Calculated properties

baddeleyite-type HfO₂, Al-for-Hf substitution neighboring a W-for-Hf substitution, charge -2, spin 3/2, about C1 symmetry, nucleus: O with 3 Hf at 2.14 to 2.27 Å and 1 W at 2.20 Å, 2.2 Å from the atom with the most spin by HSE06 => smallest-magnitude principal value of the ¹⁷O hyperfine tensor 1.01 MHz, intermediate-magnitude principal value of the ¹⁷O hyperfine tensor -3.69 MHz, principal component of A(¹⁷O) with the largest absolute value -4.60 MHz, core spin-polarisation contribution to A_iso(¹⁷O) 1.31 MHz
monoclinic ZrO₂, Si-for-Zr substitution neighboring an O interstitial, charge +1, spin 1/2, about C1 symmetry, nucleus: O with 3 Zr at 2.05 to 2.12 Å, 2.54 Å from the atom with the most spin by HSE06 => smallest-magnitude principal value of the ¹⁷O hyperfine tensor 1.04 MHz, intermediate-magnitude principal value of the ¹⁷O hyperfine tensor 1.57 MHz, principal component of A(¹⁷O) with the largest absolute value -8.19 MHz, core spin-polarisation contribution to A_iso(¹⁷O) 2.25 MHz